Simulation summary

Formula; Symmetry; System; Theory; Remark; Result
adsorbate-free Ta(110) surface; -; ordered monolayer of the thiol C11H24OS (R-SH → RS* + ½ H2, R = 11-hydroxyundecyl), 5.21 molecules per nm², 2 per cell; BEEF-vdW on rev-vdW-DF2 geometries; "this kind of calculation missed its lab check; such changes were mostly too negative"; change in work function on coating -1.86 eV
monoclinic zirconium dioxide; P2₁/c; Ga–Ta complex (Ga(Zr)–Ta(Zr)), charge -1, spin 1/2, about C1 symmetry, nucleus: O with 3 Zr at 2.14 to 2.25 Å and 1 Ta at 2.22 Å, 2.22 Å from the atom with the most spin; r²SCAN on HSE06 geometries; -; "quadrupole coupling eQVzz/h of ¹⁷O -1.49 MHz; net spin on the atom (in its Voronoi cell) 0.032 electrons"
the aqueous equilibrium [Cd(C2O4)(H2O)4] ⇌ [Cd(C2O4)(OH)(H2O)3]⁻ + H⁺; -; ligand, in any protonation state: oxalate; PBE0-D3(BJ)/SMD//B3LYP-D4 with 12 explicit outer waters; "the same calculation in ωB97M-V/SMD missed its lab check; the method's mean absolute error on like measurements is 2.2 log units"; pKa at 25 °C 10.1
ScAl; Pm-3m; Ge migration by the vacancy mechanism, on Al's site, paired with a vacancy of Al; PBEsol on r²SCAN geometries; "the same calculation in r2SCAN missed its lab check; the whole cell distorts, so it may depend on the cell's size; an upper bound"; activation energy of diffusion at a fixed vacancy concentration 2.35 eV
bare Ru(0001) slab; -; C atom (bonded to O and Co, and to 2 Ru of the surface) of intact adsorbed Co(CO)3(NO), coverage 0.99 per nm²; RPBE ΔSCF on r²SCAN+rVV10 geometries; "its lab check passed, but had no case like this; partly dissociated, with a bond stretched by over 18%"; core-level C 1s binding energy (from the Fermi level, calibrated to one measured line) 285.37 eV
MgZn3Se4; P-43m; Si on Se's site, an ordered alloy; DD-RSH-CAM; a charge may not be stable; "transition level above valence band (+2/+1) 1.24 eV; transition level below conduction band (+2/+1) 2.13 eV; transition level above valence band (+1/0) 1.29 eV; transition level below conduction band (+1/0) 2.08 eV"
a-GaZnO (Ga:Zn = 1:1); -; O atom (neighbours Ga at 1.80 Å (which has 4 O), Zn at 1.88 Å (4 O), Zn at 2.03 Å (4 O)), defect-free, quenched sample 2, 1 eV broadening, energy scale calibrated to ZnO's measured peak; LAK with a full core hole on r²SCAN geometries; "not checked against measurements; a learned potential made the glass"; "peak cross-section of the O K-edge absorption (1st of 3 peaks) 0.81 Mb; peak cross-section of the O K-edge absorption (2nd of 3 peaks) 1.13 Mb; peak cross-section of the O K-edge absorption (3rd of 3 peaks) 0.41 Mb"
molybdenum mononitride; Pnma; V_N–Ar complex, Ar next to 6 Mo and 8 N, including the vacancy's formation, Ar taken from Ar gas, removed N referred to the pure element; r²SCAN+rVV10 on rescaled r²SCAN geometries; "not checked against measurements; the defect's cell may have distorted, which slightly raises its energy"; "solution energy (without zero-point energy) 10.78 eV; solution energy (with zero-point energy from r2SCAN) 10.83 eV"
rock salt GaN with Cr on 16.7% of the cation sites; -; stress-free, one quasi-random Ga40Cr8N48 cell; r²SCAN+rVV10; "this method missed its lab check; an electronic state is unsure"; energy relative to the wurtzite phase 506.4 meV per formula unit
gaseous Al(acac)3; -; name: tris(acetylacetonato)aluminium; binary-encounter-Bethe (BEB) theory on G0W0 levels//ωB97X-D3(BJ); not checked against measurements; "electron-impact ionization rate coefficient (Maxwellian electrons, kT = 2 eV) 1.5e-15 m³/s; electron-impact ionization rate coefficient (Maxwellian electrons, kT = 3 eV) 1.1e-14 m³/s; electron-impact ionization rate coefficient (Maxwellian electrons, kT = 5 eV) 6.7e-14 m³/s; electron-impact ionization rate coefficient (Maxwellian electrons, kT = 10 eV) 3.5e-13 m³/s"
tantalum disilicide; P6₂22; C40 structure, in tension along [10-10], other stresses relaxed; DFT-r2SCAN; -; "volume change (at 1% tensile strain) 0.7 %; volume change (at 2.5% tensile strain) 1.7 %; volume change (at 5% tensile strain) 3.4 %; volume change (at 7.5% tensile strain) 5.0 %; volume change (at 10% tensile strain) 6.6 %; volume change (at 12.5% tensile strain) 8.2 %"
the reaction SiH3SiH* → SiH3* + SiH* on Si-terminated ZrSi2(021) (axes c < a < b); -; -; r²SCAN+rVV10//rev-vdW-DF2; "not checked against measurements; a bond is so stretched that an adsorbate may be little more than its pieces"; reaction energy (each species adsorbed separately) -0.87 eV